DFT results

Task: estimate the PBE0-D3(BJ)/SMD//B3LYP-D4 with no outer waters and a literature proton hydration energy result for the aqueous half-reaction [Fe(C5H7O2)(H2O)4]²⁺ + e⁻ ⇌ [Fe(C5H7O2)(H2O)4]⁺ (ligand, in any protonation state: acetylacetonate) (remark: the same calculation in ωB97M-V/SMD missed its lab check; the method's mean absolute error on like measurements is 0.38 V).
Answer: standard reduction potential vs SHE 0.94 V

Q: What does r²SCAN+rVV10 give for phenol adsorbed on α-cristobalite SiO2(101) with 2.4 OSiMe3 and 2.4 OH per nm² (coverage 0.61 per nm², intact) (remark: distant slab atoms move, so it may depend on the cell's size; one of several forms of this termination)?
A: The shortest hydrogen bond (O-H···O, from the surface's H to the acceptor) is 1.75 Å and the largest change in O-H bond length on adsorption is 0.015 Å.

Task: estimate the r²SCAN+rVV10 result for the reaction [C2H5O]* + Mo(NtBu)2(NMe2)2 → NMe2* + [C2H5O]Mo(NtBu)2(NMe2) (Mo(NtBu)2(NMe2)2 = bis(tert-butylimido)bis(dimethylamido)molybdenum) at a full inhibitor layer of ethanol (bound by EtOH → C2H5O* + ½ H2; 6.7 per nm²), less one molecule per cell, on W (110), bare (1.48 nm² cell) (remark: not checked against measurements; a higher saddle may lie on the way; an inhibitor lifts off the surface, over an unknown barrier; an unconfirmed saddle; the reference layer relaxed to a lower form).
Answer: transition-state energy (relative to the separated reactants) 2.32 eV and activation barrier (from the adsorbed state) 3.18 eV

Task: estimate the optB88-vdW//rev-vdW-DF2 result for the loss of one H atom from adsorbed HN(CH$_3$)$_2$ to the Rh(111) surface, leaving N(CH$_3$)$_2$* and H* (remark: the same calculation in rev-vdW-DF2 missed its lab check).
Answer: activation barrier from the adsorbed reactant 1.27 eV and energy of the transition state relative to the gas-phase reactant -0.17 eV

Q: What does r²SCAN+rVV10 give for ZrO$_2$:Y,Ti (P21/c monoclinic), Y on 6.25% and Ti on 3.12% of cation sites, compensating vacancies on 1.56% of O sites (stress-free, one quasi-random Zr29Y2TiO63 cell)?
A: The mean Born effective charge of Y is 3.99 e, the mean Born effective charge of Zr is 5.28 e, the mean Born effective charge of Ti is 4.68 e and the mean Born effective charge of O is -2.63 e.

Q: What does HSE06 on r²SCAN geometries give for an In atom (bonded to 6 O at 2.13 to 2.35 Å) in amorphous ternary oxide containing indium and zinc in a mole ratio of 1 to 5 (defect-free, quenched sample 2) (remark: such values missed their lab check, which had only other elements; a learned potential made the glass)?
A: The quadrupole coupling C_Q of ¹¹⁵In is -192 MHz.

Q: What does r²SCAN+rVV10 give for the ligand transfer F* + Zn(CH3)2 → CH3* + ZnF(CH3), which hands CH3 to a top Hf atom (originally bonded to 5 F and 3 O) on fluorinated monoclinic HfO2(-111), with 18.3 F per nm² (1.31 nm² cell) (remark: the starting site has a lower form; the surface is metastable, as it has a lower form)?
A: The zero-point correction to the activation barrier (from the adsorbed state) is 0.01 eV, the zero-point correction to the transition-state energy (relative to the separated reactants) is 0.04 eV, the zero-point correction to the adsorption energy before reaction is 0.03 eV and the zero-point correction to the reaction energy (from the separated reactants to the separated products) is 0.01 eV.

Q: What does HSE06 on r²SCAN geometries give for an In atom (bonded to 4 O; to 5 O without the defect; 2.06 Å from the defect) at an O vacancy (charge +2; the missing O was bonded to 1 In and 2 Ga; nearest metals In at 2.1 Å, Ga at 2.6 Å, Ga at 2.6 Å, In at 3.3 Å and Zn at 3.4 Å) in InGaZnO$_4$ (amorphous, low density, 5.53 g/cm³) (remark: such values missed their lab check, which had only other elements; a learned potential made the glass; the sign means little, as η is near 1)?
A: The quadrupole coupling C_Q of ¹¹⁵In is -451 MHz.

Q: What does LAK on r²SCAN geometries give for an In atom (bonded to 5 O; to 6 O without the defect; 2.23 Å from the defect) at an O vacancy holding one H (charge +1; as H on metal; the missing O was bonded to 4 In; nearest metals In at 2.1 Å, In at 2.2 Å, In at 2.2 Å, In at 2.4 Å and Zn at 3.5 Å) in amorphous ternary oxide containing indium and zinc in a mole ratio of 1 to 1 (remark: such values missed their lab check, which had only other elements; a learned potential made the glass)?
A: The quadrupole coupling C_Q of ¹¹⁵In is -210 MHz.

Task: estimate the r²SCAN-D4//ωB97X-D3(BJ) result for the gas-phase dissociative electron attachment e⁻ + SiCl2(OEt) → SiCl(OEt) + Cl⁻ (remark: not checked against measurements).
Answer: thermochemical threshold energy at 0 K -0.57 eV

Q: What does r²SCAN + Boltzmann transport with a constant relaxation time give for PtHg$_4$ (space group Im$\bar{3}$m) (r2SCAN structure) (remark: this method missed its lab check on Hall coefficients for a constant mean free path)?
A: The ordinary weak-field Hall coefficient at 295 K (negative if electron-like) is 21.5 ×10⁻¹⁰ m³/C.

Q: What does PBE0-D3(BJ)/SMD//B3LYP-D4 with no outer waters give for the aqueous equilibrium [FeCl3(H2O)2]⁻ + Cl⁻ ⇌ [FeCl4]²⁻ + 2 H2O (remark: the same calculation in ωB97M-V/SMD missed its lab check; the method's mean absolute error on like measurements is 8.8 log units)?
A: The log10 of the binding constant at 25 °C is 6.5.

Q: What does r²SCAN-D4//ωB97X-D3(BJ) give for the gas-phase dissociation ScCl2(OEt) → ScCl2 + OEt (remark: not checked against measurements; a structure keeps a stray imaginary mode)?
A: The bond dissociation energy at 0 K is 4.97 eV.

Task: estimate the rev-vdW-DF2 result for the surface step Ir(CH$_3$C(O)CC(CH$_3$)O)(C$_2$H$_4$)$_2$* → Ir(C$_2$H$_4$)$_2$* + CH$_3$C(O)CC(CH$_3$)O* on the Ir(111) surface (remark: this method puts whole depositions too far uphill).
Answer: reaction energy (each species adsorbed separately) -0.45 eV

Task: estimate the r²SCAN result for H at the Σ13 (431)[-111] symmetric tilt grain boundary in bcc Mo (one solute atom per 1.01 nm²) (remark: only its sign was checked against measurements).
Answer: Rice-Wang change in the work of separation per solute atom (negative if embrittling) (solute left where the cleavage finds it) -0.65 eV and change in the work of separation per area (solute left where the cleavage finds it) -0.10 J/m²

Task: estimate the GGA-PBEsol result for wurtzite AlN alloyed with Mg and Hf at 8.33% and 8.33% of the cation sites, respectively ((0001) film at 0% biaxial strain, one quasi-random Al40Mg4Hf4N48 cell, single domain) (remark: not checked against measurements).
Answer: elastic constant C11 333 GPa, elastic constant C12 138 GPa, elastic constant C13 115 GPa, elastic constant C33 278 GPa and elastic constant C44 100 GPa

Q: What does GGA-PBEsol give for substitutional Rh on the Ru site at a prismatic ⟨a⟩ edge dislocation in elemental ruthenium (Ru) (space group P6$_3$/mmc) (Burgers vector 1/3⟨11-20⟩, line along [0001], glide plane (1-100), one defect per 8.5 Å of line) (remark: the same calculation in r2SCAN missed its lab check in other metals)?
A: The binding energy to the dislocation (positive if they attract) is 0.26 eV.

Task: estimate the r²SCAN result for a Ga atom (bonded to 4 O; 3.67 Å from the defect) at an O vacancy (charge 0; the missing O was bonded to 3 Ga; nearest metals Ga at 1.4 Å, Ga at 1.6 Å, Ga at 3.3 Å, Zn at 3.3 Å and Zn at 3.3 Å) in amorphous InGaZnO_x (In/Ga/Zn molar ratio 1/3/2) (remark: not checked against measurements; a learned potential made the glass; with the core hole its sign may differ).
Answer: initial-state Ga 1s binding-energy shift (relative to its element's mean in the defect-free film) -0.33 eV and initial-state Ga 1s binding-energy shift (relative to the same atom without the defect) 0.02 eV

Task: estimate the r²SCAN result for an O atom (bonded to 4 Zn; 2.98 Å from the defect) at an O vacancy holding one H (charge +1; as H on metal; the missing O was bonded to 4 Zn; nearest metals Zn at 1.8 Å, Zn at 1.9 Å, Zn at 1.9 Å, Zn at 2.7 Å and Ga at 3.8 Å) in amorphous ternary oxide containing gallium and zinc in a mole ratio of 1 to 5 (remark: such values missed their lab check; a learned potential made the glass).
Answer: quadrupole coupling C_Q of ¹⁷O -2.02 MHz and field-gradient asymmetry η 0.65

Q: What does r²SCAN give for polar orthorhombic (Pca21) ZrO2 with Sn on 6.25% of the cation sites (stress-free, one quasi-random Zr30Sn2O64 cell, uniform polarization reversal with the polar and spacer layers swapping roles) (remark: not checked against measurements; another path to the same state is lower)?
A: The switching barrier is 54.8 meV per formula unit.

Q: What does r²SCAN on PBEsol geometries give for randomly distributed substitutional H on N sites in tantalum(III) nitride (TaN) (space group P$\bar{6}$m2) (11.8 per 100 lattice sites, or 24% of the N sites) (remark: many defects may have changed form on relaxing; not fully relaxed)?
A: The rough share of the projected density of states at the Fermi level (on Ta) is 94 %, the rough share of the projected density of states at the Fermi level (on N) is 6 % and the rough share of the projected density of states at the Fermi level (on H) is 0.0 %.

Q: What does r²SCAN give for the Ta vacancy at the stacking fault on (0001) in TaSi2 (space group P6222) (with a shift of 1/6[2-1-10])?
A: The relaxation volume (far from the fault) is -4.3 Å³.

Q: What does LDA on r²SCAN+rVV10 geometries give for free-standing TiO$_2$ in the rutile structure (P42/mnm, (110) slab, thickness = 4 cation layers) (2×1 cell, with 2 NH3 taken up on each face per 38 Å² cell) (remark: not checked against measurements)?
A: The surface energy (mean of both faces, relative to the crystal and free NH3 at 0 K) is -0.16 J/m² and the energy change from the bare film (per NH3 taken up, negative if favorable) is -1.107 eV.

Task: estimate the RPBE//rev-vdW-DF2 result for the decomposition of adsorbed CH$_3$NH to adsorbed CH$_3$N and adsorbed H on silicon-terminated TiSi(210) (indexed with b < c < a) (remark: not checked against measurements).
Answer: reaction energy (each species adsorbed separately) -0.27 eV

Q: What does PBE0-D3(BJ)//ωB97X-D3(BJ) give for the gas-phase dissociation InMeBr → InBr + CH3 (remark: not checked against measurements)?
A: The bond dissociation energy at 0 K is 0.64 eV.

Q: What does PBE0-D3(BJ)//ωB97X-D3(BJ) give for the gas-phase oxidative addition CuCp + Si2H6 → Cu(SiH3)2Cp (remark: the same calculation in ωB97M-V missed its lab check on transition metals' reaction enthalpies; the bond is only partly broken in the product)?
A: The reaction enthalpy at 298 K is -122.7 kJ/mol.

Task: estimate the rev-vdW-DF2 result for gaseous ZnC10H23NO, the monomer of Zn2(C8H18NO)2(Et)2 (C8H18NO has SMILES CC(CC(C)(C)[O-])N(C)C) (from the crystal with space group P-1, 1 formula unit per primitive cell).
Answer: dipole moment 4.27 D and lowest harmonic wavenumber 21 cm-1

Q: What does LDA on PBEsol geometries give for randomly placed Si atoms on Ta sites in TaC (space group Fm-3m) (5.8 per 100 lattice sites, or 12% of the Ta sites)?
A: The density of states at the Fermi level is 0.28 states/(eV atom).

Task: estimate the optB88-vdW//rev-vdW-DF2 result for Al(N(CH3)2)2(iPr-amd) adsorbed on Al-terminated θ-CuAl2(001) (iPr-amd: N,N'-diisopropylacetamidinate) (remark: the same calculation in rev-vdW-DF2 missed its lab check).
Answer: adsorption energy (negative if bound) -2.35 eV and formation energy (against Al(s), CH4(g), NH3(g) and H2(g)) 5.97 eV

Q: What does harmonic transition-state theory on rev-vdW-DF2 give for Al–Cl bond cleavage in Al(CH$_3$CH(CH$_2$)CH$_3$)3Cl* to give Al(CH$_3$CH(CH$_2$)CH$_3$)3* and Cl* on the Al-terminated (110) surface of Al$_3$Ta (remark: this method missed its lab check on barriers)?
A: The log10 of the forward rate constant in s⁻¹ (200 °C) is 8.0, the log10 of the forward rate constant in s⁻¹ (300 °C) is 8.9, the log10 of the forward rate constant in s⁻¹ (400 °C) is 9.6 and the log10 of the backward rate constant in s⁻¹ (300 °C, per site at unit coverages) is 10.6.

Task: estimate the HSE06 on r²SCAN geometries result for a Ga atom (bonded to 5 O; to 6 O without the defect; 2.08 Å from the defect) at an O vacancy (charge +2; the missing O was bonded to 4 Ga; nearest metals Ga at 1.9 Å, Ga at 2.1 Å, Ga at 2.4 Å, Ga at 2.6 Å and Ga at 3.1 Å) in Ga$_2$O$_3$ in the amorphous state (remark: such values missed their lab check; a learned potential made the glass).
Answer: quadrupole coupling C_Q of ⁷¹Ga -17.9 MHz

Q: What does CCSD(T)//PBE0-D3(BJ) give for the gas-phase reaction CH2CHCHCHCCH → CH2CHCHCCCH + H (remark: not checked against measurements)?
A: The reaction enthalpy at 298 K is 429.1 kJ/mol.